## NbAu2 (P6/mmm)
WC results
average DOS within approximately ±0.2 eV of the Fermi level: 0.326 states/eV per atom
avg. Fermi velocity v_F: 5.888 10⁵ m/s

## ZnAu₂Ga (P6₃/mmc), at 5 GPa
vdW-DF3-opt2 results
average DOS within approximately ±0.2 eV of the Fermi level: 0.192 states/eV per atom